LiGaHfCl6 (P-31c)
functional: r2SCAN+rVV10
volume: 25.4 Å³/atom